DFT results

held-flat layered hexagonal AlN with O on the anion sublattice (6.25% of sites) and compensating vacancies on the cation sublattice (2.08% of sites), clamped to the wurtzite phase's (0001) plane at -2% biaxial strain, Al47N45O3 cell; PBEsol (remark: not checked against measurements); energy relative to the wurtzite film 523.3 meV per formula unit
the reaction SiH2I2* → SiHI2* + H* on Si-terminated MnP-type RhSi(011) (axes b < a < c) precovered with 4.4 CH2CHCH2 per nm², 1.58 nm² cell; harmonic transition-state theory on rev-vdW-DF2 (remark: this method missed its lab check on clean surfaces' barriers; the layer rearranges into a higher form than its reference, and a lower one may exist; the barrier may be too low, as DFT didn't follow the whole path); log10 of the reverse rate coefficient in s⁻¹ per surface site at 300 °C, for unit coverages of the reacting species -2.3
3C-CSi in F-43m, nearest-neighbor N_{C}–B_{Si} pair, 3C polytype, charge 0, C3v symmetry; r2SCAN; average B–C bond length over 3 bonds to the defect B 1.661 Å; average N–Si bond length over 3 bonds to the defect N 1.805 Å; total spin moment m_spin 0 μ_B
glassy InGaZnO₄, O atom (bonded to 2 In and 1 Ga; to 2 In and 2 Ga without the defect; 3.11 Å from the defect) at an O vacancy holding one H (charge -1; as H on metal; the missing O was bonded to 1 Ga and 3 Zn; nearest metals Zn at 1.6 Å, Zn at 1.8 Å, Ga at 1.9 Å, Zn at 2.0 Å and In at 3.4 Å); LAK on r2SCAN geometries (remark: such values missed their lab check; a learned potential made the glass; metals trap two of the electrons, and in HSE06 such forms are almost never as stable as charge +1; the sign means little, as η is near 1); ¹⁷O QCC (C_Q) -3.50 MHz
monoclinic O₂Zr in P2₁/c, nearest-neighbor Fᵢ–Nb_{Zr} pair, charge +1, spin 1/2, about C1 symmetry, nucleus: Zr with 7 O at 2.05 to 2.28 Å, 3.03 Å from the atom with the most spin; PBEsol on HSE06 geometries (remark: a lower, rearranged state exists; the isotropic part lacks core polarization); axial hyperfine parameter b of ⁹¹Zr (defined by A∥ = a + 2b) 0.11 MHz
GaN/SiO₂ heterostructure formed on the polar surfaces of GaN, O vacancy (charge +2; 1.3 Å into the amorphous SiO2 from the interface at the N face (000-1) of GaN; nearest its centre are O at 1.8 Å, Si at 2.1 Å and O at 2.2 Å) in a stack; PBEsol on HSE06 geometries (remark: atoms' shifts narrowly missed their lab check; one small model of the interface; includes a wider rearrangement of the stack); defect-induced initial-state O 1s core-level shift for one atom 1.8 Å from the defect center 1.38 eV; defect-induced initial-state Si 2p core-level shift for one atom 2.1 Å from the defect center 1.34 eV; defect-induced initial-state O 1s core-level shift for one atom 2.2 Å from the defect center 1.15 eV; defect-induced initial-state O 1s core-level shift for one atom 2.3 Å from the defect center 2.01 eV; defect-induced initial-state Si 2p core-level shift for one atom 2.4 Å from the defect center 1.82 eV; defect-induced initial-state O 1s core-level shift for one atom 2.6 Å from the defect center 0.98 eV
Si₄O₅N₂ with an amorphous structure, reaction Si-N + H2 → Si-H + H-N of one molecule with one Si-N bond, mean over 3 typical bonds; r2SCAN on r2SCAN+rVV10 geometries (remark: barely checked against measurements; a learned potential made the glass; probably about 0.2 eV too low, to judge by coupled cluster on molecules; at some sites the attacked bond doesn't fully break; at some sites a higher saddle may lie on the way); ΔE‡ (relative to the separated gas molecule and glass) 2.75 eV; energy barrier relative to the most stable pre-reaction complex at the bond 2.71 eV
clean Co(0001) surface after uptake of 14.3 Cl atoms/nm², 0.63 nm² cell; r2SCAN+rVV10 (remark: a rebuilt layer, which a real surface needn't reach; this method missed its lab check on level shifts); E_vac − E_F 6.78 eV; Δφ vs. the unmodified surface 1.71 eV